formula; symmetry; functional; result
Fe3Pt5; Cmmm, No. 65; r²SCAN; "per-atom electron population of the occupied Fe(3d) states 6.4; occupied Fe 3d band center relative to the Fermi level -3.65 eV; per-atom electron population of the occupied Pt(5d) states 9.0; occupied Pt 5d band center relative to the Fermi level -3.69 eV"
Cs2S2O3·H2O; C2/m, No. 12; r²SCAN; "per-atom electron population of the occupied O(2p) states 4.9; band center ε_2p − E_VBM of occupied O states -3.50 eV"
Eu3FeO6; Cmc21, No. 36; r2SCAN+U; "per-atom electron population of the occupied O(2p) states 4.9; band center ε_2p − E_VBM of occupied O states -2.48 eV"
Rb2Cr3MoF12; C2/m, No. 12; r2SCAN+U; "per-atom electron population of the occupied Rb(4p) states 6.0; occupied Rb 4p band center relative to the Fermi level -12.66 eV; per-atom electron population of the occupied Cr(3d) states 4.1; occupied Cr 3d band center relative to the Fermi level -3.70 eV; per-atom electron population of the occupied Mo(4d) states 3.8; occupied Mo 4d band center relative to the Fermi level -5.13 eV"
Mn3CoRu2As3; Amm2, No. 38; r²SCAN; "per-atom electron population of the occupied Mn(3d) states 5.5; occupied Mn 3d band center relative to the Fermi level -3.33 eV; per-atom electron population of the occupied Co(3d) states 8.0; occupied Co 3d band center relative to the Fermi level -1.93 eV; per-atom electron population of the occupied Ru(4d) states 7.5; occupied Ru 4d band center relative to the Fermi level -2.76 eV"
RbSr2NpO6; P21/c, No. 14; r²SCAN; "per-atom electron population of the occupied O(2p) states 4.8; band center ε_2p − E_VBM of occupied O states -1.72 eV"
Tl2U3SbO12; C2/m, No. 12; r2SCAN+U; "per-atom electron population of the occupied O(2p) states 4.6; band center ε_2p − E_VBM of occupied O states -2.89 eV"
Zn2NiSeO6; C2/c, No. 15; r2SCAN+U; "per-atom electron population of the occupied O(2p) states 5.0; band center ε_2p − E_VBM of occupied O states -3.42 eV"